First-principles data

With PBEsol on HSE06 geometries, we obtain for the Zr–vacancy complex (Zr_Al–v_N) in wurtzite AlN (charge +1, spin 1/2, about Cs symmetry) a net spin on all the Al atoms of 0.35 electrons, a net spin on all the N atoms of 0.23 electrons and a net spin on all the Zr atoms of 0.42 electrons.